Simulation summary

## Y2Ni2Te [P-6m2, no. 187]
HSE06 results
theoretical energy band gap: 0.0 eV

## CdSnBiSb [Cm, no. 8]
HSE06 results
theoretical energy band gap: 0.0 eV

## YInSSe [R3m, no. 160]
r²SCAN results
theoretical energy band gap: 1.3 eV

## NaAlS2 [R-3m, no. 166], in the unit cell of AgAlS2
AM05 results
theoretical energy band gap: 1.9 eV

## La4Ga4O4Se3S5 [Pm, no. 6]
r²SCAN results
theoretical energy band gap: 2.2 eV

## SrPtO3 [P6_3mc, no. 186]
r²SCAN results
theoretical energy band gap: 2.3 eV

## ordered Sn0.4Si0.2Ge0.4 [R3m, no. 160], at p = 2 GPa
vdW-DF3-opt1 results
theoretical energy band gap: 0.0 eV

## LaCuSnS3 [P2_1/m, no. 11], in the unit cell of YCuSnS3
HSE06 results
theoretical energy band gap: 2.0 eV

## RuCuGa2 [P4/mmm]
HSEsol+SOC results
theoretical energy band gap: 0.0 eV

## Fr2NaGaCl5F [I4mm, no. 107], strained +3.6% in shear between [110] and [001]
DD-r²SCANH results
theoretical energy band gap: 6.4 eV

## TiNb5W2Al4 [I4mm, no. 107]
r²SCAN results
theoretical energy band gap: 0.0 eV

## Zr3Cd3Cu2 [P-62m, no. 189], in the unit cell of Zr3Au3Cu2
HSEsol results
theoretical energy band gap: 0.0 eV